Q: What does rVV10 give for the neutral v_{W} defect (next to 2 S and 4 Se) in ordered NbWS1.5Se2.5 (space group Pm) (simulation box of 24 atoms)?
A: The density of states within about 0.4 eV of the Fermi level is 0.401 states/eV per atom.